## Co5Ti (space group F-43m, No. 216)
vdW-DF-cx results
remark: doubtful
total magnetic moment per atom: 1.07 μB/atom

## CrMnTiO6 (space group P312, No. 149)
SCAN results
remark: not the ground state
total magnetic moment per atom: 0.56 μB/atom

## Co2TiP2 (space group I4/mmm, No. 139), in the unit cell of ZrCo2P2
optPBE-vdW results
total magnetic moment per atom: 0.22 μB/atom

## Al3CoRh2 (space group P4/mmm, No. 123)
r2SCAN+SOC results
total magnetic moment per atom: 0.08 μB/atom

## VNiLa2O6 (space group R-3, No. 148), P = 4.5 GPa
MVS results
total magnetic moment per atom: 0.10 μB/atom

## Al2CoRh2FeMn2 (space group P-4m2, No. 115)
TM results
total magnetic moment per atom: 0.88 μB/atom

## nickel(III) oxide (space group Cmcm, No. 63)
AM05 results
total magnetic moment per atom: 0.36 μB/atom

## Rh3Co2Ru3 (space group Pmm2, No. 25), [010]–[001] shear strain: +1.5%
r2SCAN meta-GGA results
total magnetic moment per atom: 0.60 μB/atom

## TiCsSe2 (space group C2/c, No. 15), under biaxial strain of -2% in the (100) plane
HSE06 hybrid DFT results
total magnetic moment per atom: 0.25 μB/atom

## Mn6Bi2P (space group P-62m), spins alternating (0001) planes
DFT (PBEsol) results
total magnetic moment per atom: 0.37 μB/atom

## Cu3Ag4Co (space group P3m1, No. 156)
mTASK results
total magnetic moment per atom: 0.25 μB/atom

## HoNaO2 (space group C2/m, No. 12), P2/m configuration, 50% heteroatomic pairs
PBEsol+U results
total magnetic moment per atom: 1.00 μB/atom

## Ga2Zr2Fe (space group P4/mbm, No. 127)
DFT (PBEsol) results
total magnetic moment per atom: 0.23 μB/atom

## double perovskite GdBa2SbO6
GAM results
total magnetic moment per atom: 0.70 μB/atom

## IrRbCsCl4Br2 (space group I-4m2, No. 119), under biaxial strain of +2.4% in the (001) plane
GAM results
total magnetic moment per atom: 0.11 μB/atom

## Fe5Zn4Si (space group P4/mmm)
DFT (PBEsol) results
total magnetic moment per atom: 0.88 μB/atom